Simulation summary

We ran r2SCAN on the (110) surface of Fr2KYBr6 [Fm-3m, #225] (8.2 Å film) and found that its ionization potential is 6.46 eV. When the (010) surface of Cd2HgS3 [Cmc21, #36] (3.6 Å film) is calculated with PBEsol, the ionization potential is 5.60 eV. We ran vdW-DF on a 2D form of InSb3S2Te4 [P1, #1] (2 layers) and found that its ionization potential is 5.33 eV. We ran LDA on the (010) surface of Mg5CdS6 [C2/m] (16.6 Å film) and found that its ionization potential is 5.13 eV. When the (100) surface of La2SnO5 [Pbam, #55] (9.8 Å film) is calculated with r²SCAN+rVV10, the ionization potential is 5.99 eV. We ran r²SCAN+rVV10 on the (110) surface of Ti2RuNiSb2 [I-42d] (8.5 Å film) and found that its ionization potential is 4.36 eV. We ran N12 on the (100) surface of uranium trioxide [P212121, #19] (7.8 Å film) and found that its ionization potential is 7.07 eV. We ran TASK on the (100) surface of ordered Ga0.4Al0.6P0.6Sb0.4 [Imm2, #44] (8.1 Å film) and found that its ionization potential is 5.50 eV. When the (100) surface of BeZn2SSe2 [Imm2] (7.6 Å film) is calculated with HLE17, the ionization potential is 7.32 eV. When the (110) surface of K3NbO2S2 [Fmm2] (10.3 Å film) is calculated with PBEsol, the ionization potential is 5.40 eV. When the (110) surface of Al2PAs [I-42d] (9.8 Å film) is calculated with PBEsol, the ionization potential is 5.54 eV. We ran PBEsol on the (11-20) surface of ordered Mg0.8Cd0.2Te [R3m, #160] (6.8 Å film) and found that its ionization potential is 5.59 eV. When the (100) surface of SrCaTi2O6 [I-42m] (8.1 Å film) is calculated with PBEsol, the ionization potential is 6.21 eV. When the (10-10) surface of Cs4RbCuSb2 [R-3m] (9.1 Å film) is calculated with HSE12, the ionization potential is 1.53 eV. We ran LDA on the (11-20) surface of wurtsalt ZnZrN2 [P3m1] (9.8 Å film) and found that its ionization potential is 4.72 eV. When the (100) surface of ordered CdSn0.5Ge0.5As2 [I-42m, #121] (5.9 Å film) is calculated with HSE06, the ionization potential is 5.45 eV.